Calculated properties

We ran GGA-PBEsol on CdZn4Te5 (space group P3m1) and found that its directionally averaged hole effective mass (harmonic mean) is 0.288 mₑ, its Voigt–Reuss–Hill shear modulus is 20.82 GPa, its VRH-averaged elastic modulus E is 54.51 GPa, its elastic stiffness c11 is 76.19 GPa and its elastic stiffness c12 is 35.29 GPa.